crystal, symmetry, functional, result
Nd₂HgGeO₆, #123, MACE-MPA-0 (machine-learned potential), cell volume per atom 13.7 Å3/atom
Hf₂SnO₆, #71, PBE, D_calc 9.541 g cm⁻³; average nearest-neighbour interatomic distance 2.194 Å; lattice constant a 3.564 Å; unit-cell edge length b 5.101 Å; lattice parameter c 10.95 Å; Sn-site bond length averaged over the 8 nearest neighbours 2.217 Å